Calculated properties

Within LAK on r2SCAN geometries, a Ga atom (bonded to 4 O; 3.99 Å from the defect) at interstitial H (charge -1; as a hydroxyl; nearest metals Ga at 2.4 Å, In at 2.6 Å, Ga at 2.7 Å, Ga at 2.8 Å and Ga at 3.1 Å) in a-InGaO (In:Ga = 1:2) (remark: such values missed their lab check; a learned potential made the glass; metals trap two of the electrons, and in HSE06 such forms are almost never as stable as charge +1; includes a lasting rearrangement of the glass) is found to have a C_Q(⁷¹Ga) of 23.0 MHz.